{"compound": "hydroxylated monoclinic HfO2(-111) surface (2.3 terminal OH/nm², 2.3 bridging OH/nm²)", "system": "surface Hf atom (bonded to 6 O, and to F of the adsorbate; 1.6 Å below the adsorbate-free surface's top heavy atom; one of 2 alike) beside intact adsorbed ClF3, coverage 0.76 per nm²", "method": "r2SCAN+rVV10", "remark": "partly dissociated, with a bond stretched by over 18%; at best metastable, as a reacted form is lower", "smallest bonded Hf–O distance [angstrom]": 1.99, "Hf-O bond length (max) [angstrom]": 2.35, "hafnium–fluorine bond distance to the adsorbate [angstrom]": 2.09}